Simulation summary

| Crystal | System | Method | Remark | Segregation energy from the film's middle (negative if favorable) [eV per Ca] |
|---|---|---|---|---|
| freestanding (-111)-oriented monoclinic HfO2 (P21/c) thin film with a thickness of 6 cation layers | 1 substitutional Ca (Hf site, second cation layer) and 1 V_O per 44 Å² supercell, clean slab | r²SCAN on r²SCAN+rVV10 geometries | the same calculation in r2SCAN+rVV10 missed its lab check | -0.360 |